First-principles data

| compound | space group | case | functional | remark | result |
|---|---|---|---|---|---|
| BiAs7O12 | P1 | - | HSE06+D3(BJ) | - | calculated energy gap 3.62 eV |
| ReF6 (rhenium(VI) fluoride) | R-3 | - | rVV10 | - | N(E) within ~0.2 eV of EF 1.029 states/eV per atom; spin polarisation of the electronic states near the Fermi level 99.94 %; largest local spin magnetic moment μ_spin 0.543 μB |
| Mg4S2SeTe | P-4m2 | - | GGA-PBEsol | - | cell volume per atom 25.8 Å^3/atom |
| ZnSe (zinc(II) selenide) | P42/mnm | biaxial ε∥ = +1.5%, (100) plane | Stillinger-Weber (force field) | - | strain energy Es 3.548 meV/atom; average in-plane stress (tensile positive) 1.511 GPa |
| Bi2ZnK2Rb2 | R-3m | lattice parameters set to Cs2K2ZnBi2 values | GGA-PBEsol | - | elastic stiffness constant C33 27.28 GPa; elastic stiffness constant C44 2.10 GPa; Poisson's ratio (Voigt–Reuss–Hill average) 0.296; longitudinal acoustic velocity (polycrystalline average) 2.071 km s⁻¹; aggregate shear-wave velocity VS 1.115 km s⁻¹; Debye characteristic temperature from elastic data 102.4 K |
| Hg2TlAlCl4 | Cm | - | SCAN+rVV10 | doubtful: it includes the strain energy of another functional's geometry | E_f -1.20 eV per atom |
| Ni2SrO6 | P-31m | - | TM | - | E_f -1.11 eV per atom |
| InAlPt6 | P4/mmm | P4/mmm chemical order, 67% hetero-pairs | PET-MAD-S 1.6 (machine-learned potential) | - | cell volume per atom 15.5 Å^3/atom |
| FeNiZn4Cd2 | P4/mmm | - | GGA-PBEsol | - | cell volume per atom 14.3 Å^3/atom |
| GeI3F | Pnma | at 4.5 GPa | HSE06+D3(BJ) | - | cell volume per atom 28.4 Å^3/atom |
| Al2Ir3Mn | P-3m1 | at 5 GPa | GGA-PBEsol | - | N(E) within ~0.2 eV of EF 0.350 states/eV per atom; spin polarisation of the electronic states near the Fermi level 90.77 %; largest local spin magnetic moment μ_spin 3.345 μB; magnetocrystalline anisotropy per atom (positive favours an easy axis over an easy plane) 0.290 meV/atom; MAE per unit volume (positive for easy-axis anisotropy) 3.530 MJ/m³; orbital moment m_orb of the most strongly magnetic element 0.078 μB |
| Al3Cu3Zr2Sc | Amm2 | - | r2SCAN+SOC | - | N(E) within ~0.2 eV of EF 0.510 states/eV per atom |